{"formula": "vacuum-separated Hf0.5Zr0.5O2 (010) slab containing 7 cation layers and constructed from the monoclinic structure (space group P21/c)", "case": "Hf and Zr in alternate planes, bare", "xc": "r2SCAN+rVV10", "remark": "not checked against measurements", "effective coordination number in cation layer 1 from the surface, averaged over both faces": 5.25, "effective coordination number in cation layer 2 from the surface, averaged over both faces": 6.5, "effective coordination number in cation layer 3 from the surface, averaged over both faces": 6.6, "effective coordination number in cation layer 4 from the surface, averaged over both faces": 6.8}
{"formula": "vacuum-separated ZrO2 (011) slab containing 8 cation layers and constructed from the monoclinic structure (space group P21/c)", "case": "with 1 NH3 taken up on each face per 38 Å² cell", "xc": "r2SCAN+rVV10", "remark": "not checked against measurements", "effective coordination number in cation layer 1 from the surface, averaged over both faces": 5.8, "effective coordination number in cation layer 2 from the surface, averaged over both faces": 6.5, "effective coordination number in cation layer 3 from the surface, averaged over both faces": 6.8, "effective coordination number in cation layer 4 from the surface, averaged over both faces": 6.7}
{"formula": "freestanding HfO2 membrane with (001) faces and 6 cation layers, derived from the antipolar orthorhombic Pbca polymorph", "case": "indexed on a 10.0 × 5.2 × 5.0 Å cell, with 2 × (O replaced by NH) on each face per 52 Å² cell", "xc": "r2SCAN+rVV10", "remark": "not checked against measurements", "effective coordination number in cation layer 1 from the surface, averaged over both faces": 5.8, "effective coordination number in cation layer 2 from the surface, averaged over both faces": 6.7, "effective coordination number in cation layer 3 from the surface, averaged over both faces": 6.8}
{"formula": "a free-standing (0001) film of 8 cation layers cut from α (corundum, R-3c) Al2O3", "case": "indexed on a 4.8 × 4.8 × 13.0 Å cell, with 1 NH3 taken up on each face per 20 Å² cell", "xc": "r2SCAN+rVV10", "remark": "not checked against measurements", "effective coordination number in cation layer 1 from the surface, averaged over both faces": 4.7, "effective coordination number in cation layer 2 from the surface, averaged over both faces": 5.9, "effective coordination number in cation layer 3 from the surface, averaged over both faces": 5.8, "effective coordination number in cation layer 4 from the surface, averaged over both faces": 5.8}